First-principles data

BiAsS3 (Pnma) by HSE06 → calculated direct band gap 1.18 eV, calculated E_g (with SOC) 0.52 eV, calculated min. direct gap (incl. SOC) 0.52 eV
MgCd2TeO6 (#14) by r²SCAN → energy separation between the two highest valence bands 0.02 eV
2H-gallium monosulfide by r2SCAN+rVV10 → energy separation between the two highest valence bands 1.05 eV
GST415 (Ge4SbTe5) (#71) by r2SCAN+rVV10 → CIE L* 92, CIELAB a* 1, CIELAB yellow-blue coordinate b* -1, chroma C* 2
KTl2Zn2F7 (#139) by r²SCAN → formation enthalpy -2.48 eV per atom
Rh3Ir2Cu (P4/mmm) by r²SCAN → Rh–Cu nearest-neighbor distance 2.63 Å, Rh–Ir nearest-neighbor distance 2.66 Å, Rh–Rh nearest-neighbor distance 2.70 Å
NaLi3GeO4 (#88) by r²SCAN → mean Bader basin volume V_Bader of Na 8.9 Å^3, mean Bader basin volume V_Bader of Li 3.0 Å^3, mean Bader basin volume V_Bader of Ge 8.0 Å^3, mean Bader basin volume V_Bader of O 17.6 Å^3
La2FeCo3Si4 (#115) by r²SCAN → ⟨q_Bader⟩(La) 1.52 e, ⟨q_Bader⟩(Fe) -0.17 e, ⟨q_Bader⟩(Co) -0.48 e, ⟨q_Bader⟩(Si) -0.35 e